Task: estimate the hybrid DFT (HSE06) result for NaAlGeO4 in I-4 (on the lattice of NaGaGeO4).
Answer: computed smallest direct gap 6.056 eV

Task: estimate the DSH result for the potassium silver fluoride KAgF6 in R-3m, no. 166 (at 1.5 GPa).
Answer: computed smallest direct gap 6.237 eV